| Crystal | Symmetry | Case | Functional | Result |
|---|---|---|---|---|
| B2 CoAl | Pm-3m | on the lattice of CoFe | DFT-PBE | mean NN distance 2.468 Å; avg. NN distance at the Al site (8 neighbors) 2.468 Å |
| trigonal Sn4Se5Te3 | P3m1, trigonal | with the lattice vectors of W4Se5Te3 | PBE+D3(BJ) | mean NN distance 2.801 Å; avg. NN distance at the Sn site (6 neighbors) 2.883 Å |
| tetragonal CoNiSi2 | P4mm, tetragonal | with the lattice vectors of PtNiSi2 | DFT (LDA) | mean NN distance 2.396 Å; avg. NN distance at the Co site (6 neighbors) 2.427 Å |
| HfRuSi | F-43m | on the lattice of HfCoSi | DFT-PBEsol | mean NN distance 2.476 Å; avg. NN distance at the Ru site (8 neighbors) 2.476 Å |